First-principles data

| Formula | System | Functional | Remark | 1-sigma scatter of the Zn 2p core-electron binding energy shift (ΔCEBE) across 27 sites where the atom concerned is zinc [eV] |
|---|---|---|---|---|
| amorphous InGaZnO4 | metal with a share of the trapped electrons at an O vacancy holding one H (charge -1; with two electrons trapped on metals) | HSE06 ΔSCF on r²SCAN geometries | not checked against measurements; a learned potential made the glass; some sites may ionize in a larger cell; some sites include a lasting rearrangement of the glass; most sites are probably less stable than at charge +1 | 0.33 |